Calculated properties

ordered YGe0.25Si0.75 [Pmm2, #25] by DFT (r2SCAN) -> G 68 GPa, Young's modulus 164 GPa
Zr3V4Fe2 [P-1, #2] by DFT (r2SCAN) -> density 6.79 g/cc, energy above the convex hull of competing phases 1 meV per atom, atomization energy per atom 5.08 eV per atom, density of states at the Fermi energy 0.79 per eV per atom
AsTe [Fm-3m, #225] by r²SCAN+rVV10 -> density 6.63 g/cc, energy above the convex hull of competing phases 125 meV per atom, atomization energy per atom 2.66 eV per atom, density of states at the Fermi energy 0.48 per eV per atom
PrSeBr [P2_1/c, #14] by hybrid DFT (HSE06) (remark: 4f levels left out) -> calculated Eg 2.97 eV
Li2ZnSiS4 [Pc, #7] by hybrid DFT (HSE06) -> calculated minimum direct band gap 4.70 eV
SrGe2O5 [C2/c, #15] by DFT (r2SCAN) -> electron density-of-states effective mass 0.45 m₀, hole DOS mass 7.87 m₀, minimum energy separation to the next conduction band for states near the CBM 0.68 eV, electron effective mass in the lightest direction 0.45 m₀, largest principal value of the conduction-band effective mass tensor 0.46 m₀, energy separation between the CBM and the opposite-spin conduction band edge 0.00 eV
SrHfP2 [R-3m] by DFT (r2SCAN) (remark: without scattering by electrons; metallic, and in good metals electrons carry most of the heat; the lattice part leaves out scattering by electrons, so may be too high) -> κe at room temperature (Wiedemann–Franz, PBEsol) 23.00 W/(m K), κph,a (300 K, r2SCAN BTE) 8.45 W/(m K), phonon thermal conductivity along b at room temperature from r²SCAN Boltzmann transport calculations 8.45 W/(m K), c-axis lattice thermal conductivity at room temperature from the Boltzmann transport equation with r2SCAN 6.01 W/(m K), r2SCAN-BTE orientationally averaged lattice thermal conductivity at room temperature in the isotopically pure limit 7.76 W/(m K), highest principal lattice thermal conductivity (LTC) at room temperature from an r2SCAN phonon BTE calculation 8.45 W/(m K)
Ca2CuO2Cl [R-3m, #166] by optB86b-vdW -> E_f -2.40 eV per atom
Y6TaO12 [R-3, #148] by r²SCAN+rVV10 -> minimum plasma energy over polarizations 0.53 eV, second-highest principal plasma energy divided by the highest 1, solar absorptance of a flat surface 88 %, daylight transmittance at a film thickness of 10 nm 95 %, plasmonic quality factor −ε1/ε2 at 1064 nm 0.00, reflectance R at λ = 1064 nm 8 %
Cs3SnTe3 [C2/c, #15] by r²SCAN+rVV10 -> density 4.67 g/cc, energy above the convex hull of competing phases -102 meV per atom, atomization energy per atom 2.97 eV per atom; vs experimental value: Cs3SnTe3 (monoclinic): density 4.695 g/cm³ (single crystal, 223 K, calculated from lattice parameters, X-ray)
NiRhBe2 [Fm-3m, #225] by DFT (r2SCAN) -> electrical resistivity of a square nanowire 8 nm wide at room temperature (r2SCAN, with any SOC correction) 15.8 μΩ cm, τ_Drude(300 K) 29.1 fs, Ziman resistivity ρe-ph at T = 77 K (r²SCAN plus SOC correction, if any) 0.38 μΩ cm, Drude plasma frequency calculated with r2SCAN 6.65 eV, relative increase in electron-phonon resistivity with temperature at room temperature in r²SCAN (spin-orbit correction included, if any) 0.424 % per K, ratio of worst-direction to best-direction resistivity in r2SCAN, after any SOC correction 1.00
Cd5OS4 [I-4m2, #119] by r²SCAN+rVV10 -> highest piezoelectric coupling k² for thickness-longitudinal vibration 3.5 %, d33,max 12.6 pC/N, e33,max 0.56 C m⁻², maximum effective transverse piezoelectric coefficient e31,f 0.62 C m⁻², piezoelectric voltage coefficient g33 along the direction of its maximum 130.9 mV m/N, maximum piezoelectric energy-harvesting FOM (e31,f)²/(ε_0ε_r) 4.3 GPa
CsSm2CuS4 [Cmcm, #63] by hybrid DFT (HSE06) (remark: 4f levels left out) -> calculated Eg 1.84 eV
LiSnAs [R-3m, #166] by r²SCAN+rVV10 -> E_f -0.43 eV per atom
AgCd2AlS4 [I-42m, #121] by DFT (r2SCAN) -> compression modulus 64 GPa
CaCd2Te3 [Cc] by strained cells' levels (r²SCAN, without spin-orbit coupling) -> electron deformation potential 3.7 eV